Simulation summary

Task: estimate the DFT-LDA result for In₂Ga₂N₃As [Cm].
Answer: calculated energy band gap 0.00 eV

Q: What does evGW0@r2SCAN give for MgO [Fm3̄m] (+2% strain along [001], no Poisson relaxation)?
A: The calculated energy band gap is 7.91 eV.
Experiment gives unstrained MgO (Fm-3m) a band gap of 7.7 eV (direct, optical).

Q: What does HSE give for CaPd₂GeSi [I4mm]?
A: The calculated energy band gap is 0.00 eV.

Task: estimate the r²SCAN result for Ru2AlSi [Fm-3m] (+1% uniaxial strain along [110]).
Answer: calculated energy band gap 0.00 eV